Computed values

In3Ga2Al3N8 (Cmm2), zinc incorporated on the gallium sublattice (ZnGa) (site 2 of 2), sublattice concentration 1/4
functional: r2SCAN
lattice constant a: 6.512 Å
lattice constant b: 6.536 Å
lattice constant c: 9.390 Å
mean distance from the doped site to its 4 nearest neighbours: 2.020 Å
change in volume per atom: 0.314 %

YCu2O4 (I41/a), lutetium incorporated on the yttrium sublattice (LuY), sublattice concentration 1/4
functional: HSE06
net spin moment of the cell: 4 μB
largest spin moment on one atom: 0.643 μB

B2PAs (Cm), neutral arsenic vacancy (VAs), biaxially strained by +1.2% in the (10-10) plane ({211} in cubic notation), cell of 36 atoms
functional: PBEsol
calculated widest gap near the Fermi level: 0.618 eV
calculated gap between filled and empty levels: 0.000 eV

Cr4AgZnS8 (I-4m2)
functional: PBEsol+DMFT
largest lasting moment of a d shell in the paramagnet: 2.981 μB
largest instantaneous moment of a d shell: 3.232 μB

CaInAlS4 (Cmcm), neutral indium on the aluminum site (InAl), relative to the pure elements, supercell of 28 atoms
functional: r2SCAN
defect formation energy: 1.46 eV

Sc4PtIn3 (P4/mmm), neutral Sc vacancy (12-fold site), 32-atom cell
functional: r2SCAN+SOC
density of states within about 0.4 eV of the Fermi level: 0.717 states/eV per atom

NiAs-type CoS (P63/mmc), (10-10) surface, 11.4 Å film
functional: LDA
density of states within about 0.2 eV of the Fermi level: 0.904 states/eV per atom

CdHg3Te4 (11-20) (R3m), 9.2 Å thick layer
functional: LDA
remark: doubtful: the cells may differ in a second way, such as a distortion that only some of them made, so their differences needn't come from the stated change
ionization potential: 5.23 eV

wurtzite GaP, cobalt incorporated on the gallium sublattice (CoGa), sublattice concentration 1/18
functional: RS-DDH
net spin moment of the cell: 2 μB
largest spin moment on one atom: 1.942 μB

Fe5S4 (I4/m)
functional: MACE-MPA-0 (machine-learned potential)
energy of formation: -0.28 eV per atom

Mg3SnSTeSe2 (Cm)
functional: r2SCAN
volume: 23.2 Å³ per atom

Na3TaS4 (I-42m), niobium incorporated on the tantalum sublattice (NbTa), sublattice concentration 1/5
functional: HSE06
substitution energy: 0.28 eV

W2Fe3Si (P63/mmc), Hf substituting for W, 8.33% Hf
functional: rev-vdW-DF2
density of states within about 0.4 eV of the Fermi level: 1.130 states/eV per atom
spin polarisation near the Fermi level: -26.18 %
net spin moment of the cell: 24.29 μB
largest spin moment on one atom: 1.373 μB

Cs4TlCl5 (110) (I4), 15.1 Å thick layer
functional: N12
calculated smallest direct gap: 3.905 eV

HgBiAs, (11-20) film, about 8 Å thick, with Cd for the outermost Hg
functional: r2SCAN
ionization potential: 4.17 eV

Sr4Au2N (100) (I4/mmm), 7.6 Å thick layer
functional: HSE06
remark: doubtful: it includes the strain energy of another functional's geometry
surface energy: 0.46 J/m²